Computed values

r²SCAN+rVV10 gives C2H5Li2NO6S [Pna2_1] a phonon contribution to the Helmholtz free energy (T = 50 K) of 173 meV atom⁻¹, a phonon contribution to the Helmholtz free energy (T = 100 K) of 172 meV atom⁻¹, a phonon contribution to the Helmholtz free energy (T = 200 K) of 165 meV atom⁻¹, a phonon contribution to the Helmholtz free energy (T = 298 K) of 155 meV atom⁻¹, a phonon contribution to the Helmholtz free energy (T = 600 K) of 99 meV atom⁻¹ and a phonon contribution to the Helmholtz free energy (T = 1000 K) of -17 meV atom⁻¹.
r²SCAN+U gives CaCoP2O7 [P-1] (temp. 300 K) a third- to second-order force ratio F3/F2 in percent at classical thermal displacements of 13, a four-phonon percentage of the total scattering rate of heat-carrying phonons of 15 and a tunnelling contribution as a percentage of thermal conductivity of 28.